orthorhombic AgNCO [Cmcm], iron substitutional on silver (Fe_Ag), 1-in-8 replacement by DFT-HSE06 (remark: doubtful: it includes the strain energy of another functional's geometry) => substitution energy 0.05 eV
FrYO2 [P63/mmc] by DFT-r2SCAN => hole mass (harmonic mean over directions) 0.924 m_e
orthorhombic Ti3Nb13 [Amm2], tantalum substitutional on niobium (Ta_Nb) (site 3 of 7), 1-in-26 replacement by r²SCAN+SOC => density of states within about 0.4 eV of the Fermi level 1.436 states/eV per atom
Hf3Zr4TiN8 [R-3m], O substituting for N (next to 3 Hf and 3 Zr), 1 in 16 by DFT-r2SCAN => density of states within about 0.4 eV of the Fermi level 0.339 states/eV per atom